DFT results

InAlBSb<sub>3</sub> in Imm2, (010) facet, 6.2 Å film by r²SCAN → γ<sub>surf</sub> 0.57 J/m2
Ti<sub>5</sub>Ni<sub>3</sub> in P4/mmm by HISS → density of states within about 0.4 eV of the Fermi energy 0.570 states/eV per atom
La4GeSb in P21/m, (100) surface, 12.2 Å film by SevenNet-l3i5 (machine-learned potential) → γ<sub>surf</sub> 0.72 J/m2
Pb<sub>7</sub>SnS<sub>6</sub>Se<sub>2</sub> in P-1, Bi at the Pb position (next to 5 S and 1 Se), 1 in 14 by HSE (remark: doubtful: the cells may differ in a second way, such as a distortion that only some of them made, so their differences needn't come from the stated change) → theoretical largest gap near E<sub>F</sub> 0.613 eV, theoretical energy of the lowest unoccupied state relative to the highest occupied state 0.000 eV
Sr<sub>2</sub>ZnPBi in P-1 by B1WC (remark: doubtful: the step to a band edge, which was taken from another method's bands, may not hold here) → theoretical largest gap near E<sub>F</sub> 0.792 eV, theoretical energy of the lowest unoccupied state relative to the highest occupied state 0.792 eV
Ti<sub>2</sub>TaRu<sub>6</sub>Al<sub>3</sub> in P-3m1, (10-10) facet, 11.1 Å film by GGA-PBEsol → γ<sub>surf</sub> 2.90 J/m2
Hf<sub>3</sub>TiSe<sub>5</sub>Te<sub>3</sub> in P3m1, Cl at the Se position (site 5 of 5), 5% Cl by HSE03 → density of states within about 0.4 eV of the Fermi energy 0.279 states/eV per atom
ordered Sr<sub>0.8</sub>Ca<sub>0.2</sub>O in I4/m by MACE-MPA-0 (machine-learned potential) → heat of formation -2.89 eV atom⁻¹
InCu4Dy in F-43m, No. 216, Sn substituting for In (SnIn), 1 in 4 by r²SCAN (remark: doubtful: the cells may be in different spin or electronic states, so their differences needn't come from the stated change) → density of states within about 0.4 eV of the Fermi energy 0.769 states/eV per atom, DOS spin polarization near E<sub>F</sub> -79.45 %, net spin magnetisation per cell 19 μ_B, maximum site-projected spin moment 4.694 μ_B
Sc<sub>5</sub>PS<sub>4</sub> in Immm by r2SCAN-L → density of states within about 0.2 eV of the Fermi energy 0.494 states/eV per atom
BaMg<sub>2</sub>Te<sub>2</sub>S in Imm2 by HSE → mixing energy relative to BaMg<sub>2</sub>S<sub>3</sub> and BaMg<sub>2</sub>Te<sub>3</sub> in the Immm structure 37.96 meV/atom
SrMnPdAs<sub>2</sub> in I-4m2 by r²SCAN → theoretical energy band gap 0.00 eV
Ba3Ag2 in R-3, La substituting for Ba (14-fold site), 1 in 18 by TM (remark: doubtful: it includes the strain energy of another functional's geometry) → energy of substitution 0.24 eV
Ti<sub>2</sub>RhPtCu<sub>2</sub>Al<sub>2</sub> in P-4m2, neutral Cu vacancy (site 2 of 2), 32-atom cell, from the pure elements by r²SCAN → energy of formation 0.44 eV
Ca<sub>3</sub>MgIn<sub>4</sub> in P4/mmm, (110) facet, 13.1 Å film by HSE → theoretical energy band gap 0.00 eV
Cu<sub>2</sub>Al, slab cut parallel to the (10-10) plane, about 11 Å thick ({211} on the underlying cubic axes), with Ag for the outermost Al by GGA-PBEsol → work function 4.48 eV
Pb<sub>2</sub>GeBr<sub>6</sub> in P-31m by rVV10 → average volume per atom 33.8 Å^3/atom
Pb<sub>6</sub>S<sub>2</sub>SeTe<sub>3</sub> in C2/m, (010) facet, 19.7 Å film by GGA-PBEsol → theoretical energy band gap 0.36 eV
Ti2MnRh2CuGa2 in P-4m2, neutral Rh-on-Cu antisite, 32-atom cell by GGA-PBEsol → density of states within about 0.4 eV of the Fermi energy 0.416 states/eV per atom
In<sub>3</sub>Te<sub>4</sub> in R-3m, B at the Te position (3-fold site), 1 in 16 by r2SCAN+D3(BJ) → energy of substitution 3.60 eV
Ag<sub>8</sub>In in I4/mmm, (001) facet, 4.1 Å film by r²SCAN → γ<sub>surf</sub> 0.97 J/m2
CdI2-type VBr2 in P-3m1, sheet, 1 layer by PET-OMat-S+D3(BJ) (machine-learned potential) (remark: not the ground state) → cleavage energy E<sub>cl</sub> 0.27 J/m2
PtNiCu<sub>2</sub>Al<sub>6</sub> in P3m1, Ga at the Al position (site 6 of 6), 1 in 24 by r²SCAN → lattice parameter a 4.144 angstrom, c-axis lattice parameter 9.901 angstrom, ⟨d⟩ from the doped site to its 11 NNs 2.750 angstrom, relative change in volume per atom 0.024 %
Ca<sub>5</sub>Zn<sub>4</sub>Ga in P4/mmm by r²SCAN → heat of formation -0.28 eV atom⁻¹